Calculated properties

Crystal  Symmetry  Case  Theory  Maximum distance from Co to its first-shell neighbors [Å]  Strain averaged over the two transverse directions [%]
orthorhombic FeCo3PtNi3  No. 25  under uniaxial strain of -2.4% in the [010] direction  GGA-PBEsol  2.595  0.668